DFT results

r2SCAN molecular dynamics gives a recoil event initiated on the aluminum sublattice of aluminium trifluoride (AlF3) (α-AlF3, coordination 6 (F), 176-atom cell at 0 K, knock-on direction ≈3° from [10-10] and 40° from the nearest bonded neighbour, miss distance 1.1 Å to the F atom 1.4 Å ahead) a peak displacement of the struck atom (11.9 eV recoil) of 1.37 Å, a peak displacement of the struck atom (14.3 eV recoil) of 1.93 Å, a peak displacement of the struck atom (17.2 eV recoil) of 2.46 Å, a peak displacement of the struck atom (20.6 eV recoil) of 2.72 Å, a peak displacement of the struck atom (24.8 eV recoil) of 3.23 Å and a peak displacement of the struck atom (29.7 eV recoil) of 3.76 Å. r2SCAN molecular dynamics gives a recoil event initiated on the aluminum sublattice of aluminium arsenide (AlAs) (space group F-43m, no. 216) (PKA bonded to 4 As, 144-atom supercell, T = 0 K, recoil about 3° off [111] and 3° from the direction to a bonded neighbor, impact parameter 0.1 Å with the As atom 2.5 Å ahead) a peak displacement of the struck atom (6.91 eV recoil) of 1.51 Å, a peak displacement of the struck atom (8.29 eV recoil) of 1.76 Å, a peak displacement of the struck atom (9.95 eV recoil) of 2.03 Å, a peak displacement of the struck atom (11.9 eV recoil) of 2.29 Å, a peak displacement of the struck atom (14.3 eV recoil) of 2.59 Å and a peak displacement of the struck atom (17.2 eV recoil) of 2.91 Å.